First-principles data

compound, symmetry, theory, result
triclinic C26H18Cl6FeN10S2, P-1, r²SCAN+rVV10 shifted to the HSE06 gap, n_∞ 1.92; high-frequency dielectric constant ε_∞ 3.70; real part of the complex refractive index at 589 nm 2.02; birefringence Δn at long wavelengths 0.308; Δn at 589 nm 0.395; direct absorption onset at α = 1 μm⁻¹ 2.60 eV
triclinic C4H8N2O2S, P-1, r²SCAN+rVV10 shifted to the HSE06 gap, n_∞ 1.85; high-frequency dielectric constant ε_∞ 3.41; real part of the complex refractive index at 589 nm 1.94; birefringence Δn at long wavelengths 0.544; Δn at 589 nm 0.706; Abbe number V_d 11
orthorhombic TlEuMo2O8, Pbcn, r²SCAN shifted to the HSE06 gap, n_∞ 1.99; high-frequency dielectric constant ε_∞ 3.98; real part of the complex refractive index at 589 nm 2.06; birefringence Δn at long wavelengths 0.014; Δn at 589 nm 0.009; direct absorption onset at α = 1 μm⁻¹ 2.71 eV
trigonal LiMgWF6, P-31c, r²SCAN+U shifted to the HSE06 gap, n_∞ 1.54; high-frequency dielectric constant ε_∞ 2.38; real part of the complex refractive index at 589 nm 1.56; birefringence Δn at long wavelengths 0.020; Δn at 589 nm 0.020; Abbe number V_d 66
monoclinic La2BiO5, C2, r²SCAN shifted to the HSE06 gap, n_∞ 2.12; high-frequency dielectric constant ε_∞ 4.51; real part of the complex refractive index at 589 nm 2.24; birefringence Δn at long wavelengths 0.051; Δn at 589 nm 0.039; direct absorption onset at α = 1 μm⁻¹ 2.56 eV
trigonal CsTl3(SeO3)2, P-3, r²SCAN shifted to the HSE06 gap + SOC, n_∞ 2.02; high-frequency dielectric constant ε_∞ 4.09; real part of the complex refractive index at 589 nm 2.10; birefringence Δn at long wavelengths 0.068; Δn at 589 nm 0.059; Abbe number V_d 18
Ag2PO3F, C2/c, r²SCAN shifted to the HSE06 gap, n_∞ 1.79; high-frequency dielectric constant ε_∞ 3.20; real part of the complex refractive index at 589 nm 1.82; birefringence Δn at long wavelengths 0.028; Δn at 589 nm 0.031; direct absorption onset at α = 1 μm⁻¹ 3.48 eV
orthorhombic Tl2VBr4, Pbam, r²SCAN+U+rVV10 shifted to the HSE06 gap, n_∞ 2.15; high-frequency dielectric constant ε_∞ 4.61; real part of the complex refractive index at 589 nm 2.25; birefringence Δn at long wavelengths 0.061; Δn at 589 nm 0.064; direct absorption onset at α = 1 μm⁻¹ 2.89 eV
Cs2VF6, Cmcm, r²SCAN+U shifted to the HSE06 gap, n_∞ 1.56; high-frequency dielectric constant ε_∞ 2.42; real part of the complex refractive index at 589 nm 1.57; birefringence Δn at long wavelengths 0.034; Δn at 589 nm 0.037; Abbe number V_d 56
hexagonal LiN3·H2O, P6_3/mcm, r²SCAN shifted to the HSE06 gap, n_∞ 1.74; high-frequency dielectric constant ε_∞ 3.04; real part of the complex refractive index at 589 nm 1.78; birefringence Δn at long wavelengths 0.445; Δn at 589 nm 0.486; Abbe number V_d 27
tetragonal Ca2AlRuO6, P4/mmm, r²SCAN shifted to the HSE06 gap, n_∞ 2.51; high-frequency dielectric constant ε_∞ 6.30; real part of the complex refractive index at 589 nm 2.98; birefringence Δn at long wavelengths 0.007; Δn at 589 nm 0.124; direct absorption onset at α = 1 μm⁻¹ 2.47 eV
monoclinic Li2FeSnO4, C2/c, r²SCAN+U shifted to the HSE06 gap, n_∞ 1.93; high-frequency dielectric constant ε_∞ 3.71; real part of the complex refractive index at 589 nm 1.98; birefringence Δn at long wavelengths 0.033; Δn at 589 nm 0.044; direct absorption onset at α = 1 μm⁻¹ 3.25 eV
RbNa2PuBr6, R3, r²SCAN+rVV10 shifted to the HSE06 gap, n_∞ 1.66; high-frequency dielectric constant ε_∞ 2.76; real part of the complex refractive index at 589 nm 1.68; birefringence Δn at long wavelengths 0.004; Δn at 589 nm 0.005; Abbe number V_d 44
orthorhombic Sr3O2(SO4), Cmc2_1, r²SCAN shifted to the HSE06 gap, n_∞ 1.68; high-frequency dielectric constant ε_∞ 2.81; real part of the complex refractive index at 589 nm 1.70; birefringence Δn at long wavelengths 0.035; Δn at 589 nm 0.038; Abbe number V_d 43
orthorhombic KTlAg2I4, I222, r²SCAN shifted to the HSE06 gap + SOC, n_∞ 2.21; high-frequency dielectric constant ε_∞ 4.89; real part of the complex refractive index at 589 nm 2.36; birefringence Δn at long wavelengths 0.164; Δn at 589 nm 0.187; direct absorption onset at α = 1 μm⁻¹ 3.09 eV
rhombohedral Ba3Sb2O8, R-3m, r²SCAN shifted to the HSE06 gap, n_∞ 1.85; high-frequency dielectric constant ε_∞ 3.41; real part of the complex refractive index at 589 nm 1.88; birefringence Δn at long wavelengths 0.027; Δn at 589 nm 0.028; Abbe number V_d 35